Computed values

Within r²SCAN-D4//ωB97X-D3(BJ), the gas-phase ion-pair formation e⁻ + Mo(NCMe)2 → Mo(NCMe)⁻ + MeCN⁺ + e⁻ (NCMe: acetonitrile) (remark: not checked against measurements; a ground state's spin is unsure) is found to have a thermochemical threshold energy at 0 K of 12.92 eV. Within ωB97M-V//ωB97X-D3(BJ), the gas-phase dissociative ionization e⁻ + Zr(OMe)4(SMe2) → Zr(OMe)3(SMe2) + OCH3⁺ (rearranged) + 2 e⁻ (remark: not checked against measurements) is found to have a thermochemical threshold energy at 0 K of 11.99 eV. the gas-phase dissociative ionization e⁻ + Al(EtCp)Me2 → AlMe2⁺ + EtCp + 2 e⁻ was studied in CCSD(T)//ωB97X-D3(BJ) (remark: not checked against measurements), where its thermochemical threshold energy at 0 K equals 9.58 eV. Within CCSD(T)//ωB97X-D3(BJ), the gas-phase dissociative electron attachment e⁻ + Mo(EtCp) → Mo⁻ + EtCp (remark: not checked against measurements) is found to have a thermochemical threshold energy at 0 K of 1.60 eV. Within r²SCAN-D4//ωB97X-D3(BJ), the electron-impact fragmentation of Mn(SiH3)(CO)4 gas into the anion Mn(SiH3)(CO)3⁻ and the cation CO⁺ (remark: not checked against measurements; the double hybrid and the other functionals disagree; a ground state's spin is unsure) is found to have a thermochemical threshold energy at 0 K of 13.47 eV. the gas-phase dissociative ionization e⁻ + GeCl(NMe2) → GeCl + NMe2⁺ (rearranged) + 2 e⁻ was studied in PBE0-D3(BJ)//ωB97X-D3(BJ) (remark: not checked against measurements), where its thermochemical threshold energy at 0 K equals 9.11 eV. Within PBE0-D3(BJ)//ωB97X-D3(BJ), the gas-phase dissociative electron attachment e⁻ + Hf(GeH3)(NMe2)3 → Hf(GeH3)(NMe2)2 + NMe2⁻ (remark: not checked against measurements) is found to have a thermochemical threshold energy at 0 K of 3.83 eV. the gas-phase dissociative electron attachment e⁻ + ZrF3(NMe2) → ZrF2(NMe2) + F⁻ was studied in CCSD(T)//ωB97X-D3(BJ) (remark: not checked against measurements), where its thermochemical threshold energy at 0 K equals 3.33 eV. the gas-phase dissociative ionization e⁻ + CoFCl(tmeda) → CoF(tmeda) + Cl⁺ + 2 e⁻ (tmeda: tetramethylethylenediamine) was studied in PBE0-D3(BJ)//ωB97X-D3(BJ) (remark: not checked against measurements), where its thermochemical threshold energy at 0 K equals 17.58 eV. Within B2GP-PLYP-D3(BJ)//ωB97X-D3(BJ), the gas-phase dissociative ionization e⁻ + Ru(CO)(tBu-dad) → Ru(tBu-dad)⁺ + CO + 2 e⁻ (tBu-dad: 1,4-di-tert-butyl-1,4-diazabutadiene) (remark: not checked against measurements; a ground state's spin is unsure; spin-contaminated) is found to have a thermochemical threshold energy at 0 K of 8.16 eV. Within B2GP-PLYP-D3(BJ)//ωB97X-D3(BJ), the gas-phase dissociative ionization e⁻ + PdCl2(cod) → PdCl2 + cod⁺ + 2 e⁻ (cod: 1,5-cyclooctadiene) (remark: not checked against measurements) is found to have a thermochemical threshold energy at 0 K of 11.70 eV. Within CCSD(T)//ωB97X-D3(BJ), the gas-phase dissociative ionization e⁻ + AgCl(PMe3) → AgCl⁺ + PMe3 + 2 e⁻ (remark: not checked against measurements) is found to have a thermochemical threshold energy at 0 K of 11.85 eV.